DFT results

DFT-HSE06 run on B20 PtAl [P213], Zn substitutional on Pt, 1 in 16 (remark: doubtful: it includes the strain energy of another functional's geometry) finished: substitutional energy = 2.00 eV
SevenNet-l3i5 (machine-learned potential) run on SnPb4Si [Cm] (remark: doubtful: it relaxed to a cell whose proportions differ from the given one's by over 8%) finished: atomic volume = 38.4 Å³ per atom
r2SCAN+rVV10 run on 6H-Ba3CaRu2O9, Te substitutional on Ru, 1 in 4 (remark: not the ground state) finished: total magnetization of the cell = 8 μB, maximum local spin moment = 1.579 μB
PET-OMat-S (machine-learned potential) run on Sc6BiSe3 [P21/m] finished: bulk modulus B_0 = 65 GPa
r2SCAN+SOC run on tetragonal Hf4PdCu [P4/mmm], neutral Pd vacancy defect, 54-atom cell finished: D(E) averaged from about 0.4 eV below to about 0.4 eV above E_F = 0.640 states/eV per atom
SevenNet-0 (machine-learned potential) run on tetragonal silver zinc phosphate [I-4] (remark: without LO-TO splitting) finished: ω_max(Γ) = 953 cm^-1
DFT (LDA) run on rhombohedral Mn2SSe2 [R-3m], 2D form, 2 layers finished: magnetic moment per atom = 1.24 Bohr magnetons per atom
DFT-PBEsol run on (100) tetragonal Rh8Pd surface [I4/mmm], 8.0 Å film finished: D(E) averaged from about 0.2 eV below to about 0.2 eV above E_F = 1.734 states/eV per atom
r2SCAN+SOC run on tetragonal CaLa2In9 [P4/mmm], neutral In vacancy defect (site 1 of 4), 24-atom cell finished: D(E) averaged from about 0.4 eV below to about 0.4 eV above E_F = 0.478 states/eV per atom
PBEsol+SOC run on cubic nickel germanate [Fd-3m], As substitutional on Ge, 1 in 4 finished: total magnetization of the cell = 15.02 μB, maximum local spin moment = 1.503 μB, max. abs. orbital moment on a single atom = 0.145 μB
DFT (LDA) run on rhombohedral TiMoC [R3m] finished: D(E) averaged from about 0.4 eV below to about 0.4 eV above E_F = 0.755 states/eV per atom
r2SCAN+rVV10 run on orthorhombic Zr2Co2Sn [Cmmm] finished: formation energy per atom = -0.36 eV/atom
TASK run on ZnMoO4 [P2/c], Ag substituting for Zn, 1 in 4 finished: total magnetization of the cell = 1.002 μB, maximum local spin moment = 0.472 μB
mTASK run on (11-20) rhombohedral ordered ScSe0.5S0.5 surface [R3m], 10.9 Å film finished: WF = 2.33 eV
DFT-HSE06 run on Na4UO5 [I4/m], (001) surface, 6.9 Å film finished: calculated band gap E_g = 3.74 eV
DFT-PBEsol run on (110) tetragonal Ti2Ga3 surface [P4/m], 17.6 Å film finished: calculated band gap E_g = 0.00 eV